First-principles data

## Zr₃Nb₃C₄ (space group P3m1, #156)
rev-vdW-DF2 results
calculated band gap: 0.00 eV

## lead zirconate (PbZrO₃) (space group I4/mcm, #140)
HSE06 results
calculated smallest direct gap: 3.347 eV

## Fe7Ni (space group C2/m), +1% biaxial strain in the (001) plane
PET-OMat-S (machine-learned potential) results
volume: 11.7 Å³/atom

## KScHf₂O₆ (space group Amm2, #38)
GGA-PBEsol results
hole mass (harmonic mean over directions): 1.753 m_e

## ZrSiSe4 (space group P-4m2), at 1 GPa
GGA-PBEsol results
volume: 22.0 Å³/atom

## CaAgZn (space group C2/m, #12)
GGA-PBEsol results
density of states within about 0.2 eV of the Fermi level: 0.555 states/eV per atom

## VIrO₄ (space group I4₁md, #109)
PBE+U results
largest spin moment on one atom: 1.290 μB

## K₄CuAlF₈ (space group C2/m, #12), (001) biaxial strain, ε_∥ = -3%, ε_⊥ = 0
GGA-PBEsol results
mean in-plane stress, positive in tension: -4.151 GPa

## CdHgPb₃Se₅ (space group Imm2, #44)
PET-MAD-S 1.6 (machine-learned potential) results
formation energy: -0.44 eV/atom

## Ge₂O₃ (space group Cmcm, #63)
rev-vdW-DF2 results
volume: 11.7 Å³/atom

## CaBi2Pb (space group P4/mmm)
GGA-PBEsol results
density: 9.363 g/cm³
mean distance to the nearest neighbour: 3.431 Å
lattice constant a: 5.022 Å
lattice constant c: 4.677 Å
mean distance from the Ca site to its 12 nearest neighbours: 3.471 Å

## Li₂Ca₄ZnCd (space group R3̄m, #166), -3% (0001) biaxial strain
PET-MAD-S 1.6 (machine-learned potential) results
volume: 26.4 Å³/atom